First-principles data

Compound; Symmetry; System; Method; Remark; Result
CaMn4Ge6; I-42m; (001) surface, 4.4 Å film; DFT (PBEsol); -; "average DOS within approximately ±0.2 eV of the Fermi level 0.762 states/eV per atom; spin polarization near E_F -9.26 %; maximum spin magnetic moment on a single atom 2.217 μB"
VRu2Ga; Fm-3m; (110) surface, 4.2 Å film; r2SCAN meta-GGA; -; average DOS within approximately ±0.2 eV of the Fermi level 0.799 states/eV per atom
PtPd2Te6; -; (11-20) film, about 10 Å thick ({10-10} on the underlying hexagonal axes); r2SCAN meta-GGA; -; average DOS within approximately ±0.2 eV of the Fermi level 0.245 states/eV per atom
YSc4Pd5; P4/mmm; -; HSE06 hybrid DFT; -; average DOS within approximately ±0.2 eV of the Fermi level 0.430 states/eV per atom
SrPdGa2; R-3m; -; DFT-LDA; -; "average DOS within approximately ±0.2 eV of the Fermi level 0.789 states/eV per atom; mean Fermi velocity ⟨v_F⟩ 4.646 10⁵ m/s"
CeIr2Sn2; P4/nmm; (1 0 0) surface, 4.4 Å film; DFT (PBEsol); -; "average DOS within approximately ±0.2 eV of the Fermi level 1.917 states/eV per atom; spin polarization near E_F 37.67 %; maximum spin magnetic moment on a single atom 0.205 μB"
Mg2Pt; I4/mcm; (1 0 1) surface, 10.5 Å film; rMS-RPBEl; doubtful; average DOS within approximately ±0.2 eV of the Fermi level 0.396 states/eV per atom
CoPdSb2; P-3m1; (10-10) surface, 10.3 Å film; DFT (PBEsol); -; average DOS within approximately ±0.2 eV of the Fermi level 0.590 states/eV per atom
Y2ZnSn; P2_1/m; (0 1 0) surface, 4.2 Å film; r2SCAN meta-GGA; -; average DOS within approximately ±0.2 eV of the Fermi level 1.320 states/eV per atom
lithium; -; slab cut parallel to the (0001) plane, about 15 Å thick; DFT (PBEsol); -; average DOS within approximately ±0.2 eV of the Fermi level 0.523 states/eV per atom
Sc5AsSe4; Immm; (1 0 0) surface, 7.6 Å film; HSE06 hybrid DFT; -; average DOS within approximately ±0.2 eV of the Fermi level 0.455 states/eV per atom
Ti2NbAl3; P-3m1; (11-20) surface, 9.0 Å film; optB88-vdW; -; average DOS within approximately ±0.2 eV of the Fermi level 0.878 states/eV per atom
VPt3Zn2; P4/mmm; (1 0 1) surface, 10.7 Å film; r2SCAN+SOC; -; average DOS within approximately ±0.2 eV of the Fermi level 0.529 states/eV per atom
Mn4RhCo3; I4/mmm; (1 0 0) surface, 4.0 Å film; r2SCAN meta-GGA; -; "average DOS within approximately ±0.2 eV of the Fermi level 0.564 states/eV per atom; spin polarization near E_F -33.05 %; maximum spin magnetic moment on a single atom 4.181 μB"
HfNb2B4; Immm; (1 0 0) surface, 7.9 Å film; HSEsol; -; average DOS within approximately ±0.2 eV of the Fermi level 0.215 states/eV per atom
PtAuAg2; C2/m; -; r2SCAN+SOC; -; "average DOS within approximately ±0.2 eV of the Fermi level 0.384 states/eV per atom; mean Fermi velocity ⟨v_F⟩ 7.570 10⁵ m/s"
Fe5As; Cmmm; (0 1 0) surface, 11.8 Å film; HSE06 hybrid DFT; -; "average DOS within approximately ±0.2 eV of the Fermi level 0.358 states/eV per atom; spin polarization near E_F -15.78 %; maximum spin magnetic moment on a single atom 3.208 μB"
YAgAl4Ge2; R-3m; -; HSE06 hybrid DFT; -; average DOS within approximately ±0.2 eV of the Fermi level 0.162 states/eV per atom
CaIn2Ir4Sn4; I-42m; (001) surface, 14.5 Å film; r2SCAN+SOC; -; average DOS within approximately ±0.2 eV of the Fermi level 0.434 states/eV per atom
La2Sc4Ge3O2; I4/mmm; (1 0 1) surface, 12.6 Å film; HSE12s; -; average DOS within approximately ±0.2 eV of the Fermi level 0.506 states/eV per atom
2H-vanadium diselenide; P6_3/mmc; ultrathin sheet, 3 layers; DFT-LDA; doubtful: the smearing may have much effect on the result; "average DOS within approximately ±0.2 eV of the Fermi level 0.685 states/eV per atom; spin polarization near E_F -19.10 %; maximum spin magnetic moment on a single atom 0.640 μB; E_MCA (positive: easy axis, negative: easy plane) -0.123 meV per atom; magnetocrystalline anisotropy constant times film thickness, K·t (positive for an easy axis) -1.796 mJ/m²; orbital contribution to the magnetic moment of the most magnetic element -0.006 μB"
PtCu3; P63/mmc; (0001) surface, 4.2 Å film; DFT (PBEsol); doubtful; average DOS within approximately ±0.2 eV of the Fermi level 0.465 states/eV per atom
AgSnBi; I4mm; -; r2SCAN meta-GGA; -; "average DOS within approximately ±0.2 eV of the Fermi level 0.408 states/eV per atom; mean Fermi velocity ⟨v_F⟩ 9.035 10⁵ m/s"
CrMnAl2; P4mm; (110) surface, 8.2 Å film; r2SCAN+rVV10; -; average DOS within approximately ±0.2 eV of the Fermi level 0.479 states/eV per atom
MoSi2-type Au2Al; -; (1 0 0) surface, 11.7 Å film; DFT-LDA; -; average DOS within approximately ±0.2 eV of the Fermi level 0.281 states/eV per atom
Nb4Au; C2/m; (001) surface, 5.4 Å film; r2SCAN+rVV10; -; average DOS within approximately ±0.2 eV of the Fermi level 1.042 states/eV per atom
Ba6Pd2Zn; P-31m; (11-20) surface, 15.7 Å film; HSE06 hybrid DFT; -; average DOS within approximately ±0.2 eV of the Fermi level 0.584 states/eV per atom
YScRuAg; P4mm; (1 1 0) surface, 4.7 Å film; HSE06 hybrid DFT; -; average DOS within approximately ±0.2 eV of the Fermi level 0.584 states/eV per atom
Hf4C3N; -; slab cut parallel to the (110) plane, about 11 Å thick ({100} on the underlying cubic axes), with Ge for the outermost C; r2SCAN meta-GGA; -; average DOS within approximately ±0.2 eV of the Fermi level 0.293 states/eV per atom
PtNiAl3; P3m1; -; DFT (PBEsol); -; average DOS within approximately ±0.2 eV of the Fermi level 0.209 states/eV per atom
YZr4Ru5; P4/mmm; -; DFT (PBEsol); -; "average DOS within approximately ±0.2 eV of the Fermi level 0.292 states/eV per atom; arithmetic mean of the Voigt and Reuss shear moduli 80.60 GPa; Young's modulus (Voigt–Reuss–Hill average) 210.1 GPa; elastic modulus C11 337.0 GPa; elastic modulus C12 103.4 GPa; elastic modulus C13 99.24 GPa"
Pd4AuSn; C2/m; (1 1 0) surface, 3.6 Å film; HSE06 hybrid DFT; -; average DOS within approximately ±0.2 eV of the Fermi level 0.426 states/eV per atom